First-principles data

When (ethylcyclopentadienyl)(pyrrolyl)ruthenium adsorbed on a full inhibitor layer of acetic acid (bound by AcOH + OH* → C2H3O2* + H2O; 3.4 per nm²), less one molecule per cell, on a-SiO₂ slab with 4.1 surface OH per nm² (lateral cell area: 1.45 nm²) is calculated with ωB97M-V//r²SCAN+rVV10 (remark: not checked against measurements; one patch of a glass that a learned potential made; the slab has a lower form), the adsorption energy for molecular (undissociated) adsorption, negative if favourable is -1.05 eV.
When tricarbonyl(2,3-dimethylbutadiene)ruthenium adsorbed on a full inhibitor layer of acetylacetone (enol) (bound by Hacac + NH2* → C5H7O2* + NH3; 3.4 per nm²) on amorphous Si₃N₄ with 4.3 NH₂ and 4.3 NH per 100 Å² of surface (lateral cell area: 1.16 nm²) is calculated with HSE06-D3(BJ)//r²SCAN+rVV10 (remark: not checked against measurements; one patch of a glass that a learned potential made; the slab has a lower form), the adsorption energy for molecular (undissociated) adsorption, negative if favourable is -0.61 eV.
We ran r²SCAN+rVV10 on tricarbonyl(trimethylenemethane)ruthenium adsorbed on a full inhibitor layer of methanethiol (bound by MeSH → CH3S* + ½ H2; 6.3 per nm²) on Ru(0001) (clean surface) (lateral cell area: 1.57 nm²) (remark: not checked against measurements) and found that its adsorption energy for molecular (undissociated) adsorption, negative if favourable is -0.56 eV.
We ran optB88-vdW//r²SCAN+rVV10 on bis(ethylcyclopentadienyl)ruthenium adsorbed on a full inhibitor layer of (dimethylamino)trimethylsilane (bound by SiMe3(NMe2) → SiC4H12N* + CH3*; 0.9 per nm²) on unpassivated a-Al₂O₃ slab without adsorbates (lateral cell area: 1.11 nm²) (remark: not checked against measurements; one patch of a glass that a learned potential made) and found that its adsorption energy for molecular (undissociated) adsorption, negative if favourable is -1.53 eV.
When tetrakis(dimethylamido)molybdenum adsorbed on a full inhibitor layer of bis(dimethylamino)dimethylsilane (bound by SiMe2(NMe2)2 → SiC4H12N* + C2H6N*; 1.3 per nm²) on W(110) (clean surface) (lateral cell area: 1.48 nm²) is calculated with rev-vdW-DF2//r²SCAN+rVV10 (remark: not checked against measurements), the adsorption energy for molecular (undissociated) adsorption, negative if favourable is -0.57 eV.
We ran r²SCAN+rVV10 on (cyclopentadienyl)tris(dimethylamido)hafnium adsorbed on a full inhibitor layer of hexanethiol (bound by HexSH + OH* → C6H13S* + H2O; 4.2 per nm²) on amorphous HfO2 with 6.7 OH per nm² (1.19 nm² cell) (remark: not checked against measurements; one patch of a glass that a learned potential made) and found that its adsorption energy for molecular (undissociated) adsorption, negative if favourable is -0.69 eV.